Computed values

Q: What does GGA-PBE give for an isolated sheet of MoSSe [P-3m1] (1 ML) (remark: doubtful)?
A: The ionization potential (IP) is 6.04 eV.

Q: What does PBEsol+D3(BJ) give for the (100) surface of InGa2Sb3 [I-4m2] (8.9 Å film)?
A: The ionization potential (IP) is 4.44 eV.

Q: What does r²SCAN give for a (11-20)-oriented surface of CoAgO2 [R-3m] (4.3 Å thick layer)?
A: The ionization potential (IP) is 4.84 eV.

Task: estimate the r²SCAN result for a (100)-oriented surface of HfGeO4 [Cmmm] (9.7 Å thick layer).
Answer: ionization potential (IP) 8.04 eV

Task: estimate the SCAN result for an isolated sheet of GeSb2Te4 [R3m] (1 ML) (remark: doubtful).
Answer: ionization potential (IP) 4.71 eV

Q: What does GGA-PBEsol give for the (010) surface of Cd2SnO4 [Pbam] (5.0 Å film)?
A: The ionization potential (IP) is 5.72 eV.

Q: What does DFT-LDA give for an isolated sheet of MoAsF [R3m] (3 layers thick) (remark: doubtful)?
A: The ionization potential (IP) is 5.98 eV.

Q: What does r²SCAN+D3(BJ) give for an isolated sheet of GaInSSe [Cm] (2 layers thick)?
A: The ionization potential (IP) is 6.00 eV.

Q: What does r²SCAN+rVV10 give for the (001) surface of PdSbSe [P213] (6.3 Å film)?
A: The ionization potential (IP) is 4.91 eV.

Q: What does GGA-PBEsol give for a (11-20)-oriented surface of Al2GaP2As [P3m1] (3.9 Å thick layer)?
A: The ionization potential (IP) is 5.75 eV.

Task: estimate the rSCAN result for a (100)-oriented surface of AlGaP2 [Pmn21] (7.7 Å thick layer).
Answer: ionization potential (IP) 6.05 eV

Q: What does HSE06@PBE give for an isolated sheet of Sn2HfSe6 [C2/m] (2 layers thick)?
A: The ionization potential (IP) is 6.27 eV.